Simulation summary

GGA-PBEsol gives RbMgIrCl6 (space group #149) (remark: doubtful) a CBM effective mass of 5.37 m_e. HSEsol+SOC predicts that Pb2Cd2S3Te (space group #8) has a CBM effective mass of 0.27 m_e. SOGGA predicts that ordered FrBr0.4I0.6 (space group #12) has a CBM effective mass of 0.31 m_e. r²SCAN predicts that Ag2InSbSe4 (space group Aem2) has a CBM effective mass of 0.44 m_e. r2SCAN+D3(BJ) predicts that Bi4Sb2Se4Te5 (space group #8) has a CBM effective mass of 0.17 m_e. r2SCAN+D3(BJ) gives Si2Te2I (space group #2) a CBM effective mass of 0.85 m_e. r2SCAN+D3(BJ) gives AlIn3Ga6P10 (space group #1) (remark: doubtful) a CBM effective mass of 0.35 m_e. GGA-PBEsol gives monoclinic fergusonite LuNbO4 (remark: doubtful) a CBM effective mass of 1.52 m_e. HISS+SOC gives BiSb3S3Te3 (space group #6) a CBM effective mass of 0.17 m_e. r2SCAN+D3(BJ)-ATM predicts that KGaPo2 (space group #140) has a CBM effective mass of 0.23 m_e. revTPSS gives Ca4SnGeTe6 (space group #12) (remark: doubtful) a CBM effective mass of 0.13 m_e. HSE06+D3 gives HfSnS4 (space group #15) a CBM effective mass of 0.57 m_e. v2-sregTM gives Hf2RuPdBi2 (space group I-42d) a CBM effective mass of 0.18 m_e. rVV10 gives Zr4Se2TeS5 (space group #8) a CBM effective mass of 0.65 m_e. r²SCAN gives Pt2Te2Se3S5 (space group #1) (remark: doubtful: the gap is so narrow that the bands may be inverted) a CBM effective mass of 0.41 m_e. r2SCAN+rVV10 predicts that Ag2Zn2TeO6 (space group #12) has a CBM effective mass of 0.45 m_e. HSE06 predicts that Sn2SeSO10 (space group #5) has a CBM effective mass of 0.48 m_e. MVS predicts that YScTa2N4O2 (space group #8) has a CBM effective mass of 0.41 m_e. GGA-PBEsol gives K2C4N4IBr (space group C2/m) a CBM effective mass of 1.52 m_e. r2SCAN+D4 gives RaSb2O6 (space group #162) a CBM effective mass of 0.39 m_e. GGA-PBEsol gives ScNaNbVO7 (space group #1) (remark: doubtful) a CBM effective mass of 3.48 m_e. r²SCAN predicts that Lu8O8H7F (space group #160) has a CBM effective mass of 0.86 m_e. GGA-PBEsol gives Tl5F3Br2 (space group C2/m) (remark: doubtful) a CBM effective mass of 0.50 m_e. r2SCAN+D3(BJ) gives Bi3Sb3S2Te7 (space group #1) a CBM effective mass of 0.21 m_e.